Computed values

YbCdPb in P-62m / HSE06 / computed energy gap: 0.0 eV